First-principles data

formula & symmetry & functional & result \\
\hline
Cr$_4$Al$_{23}$ & P6$_3$/mmc, #194 & SevenNet-0 (machine-learned potential) & K$_0$ 90 GPa \\
Pb$_3$Nb$_2$O$_8$ & R-3m, #166 & DFT (LDA) & electron effective mass 1.69 m0 \\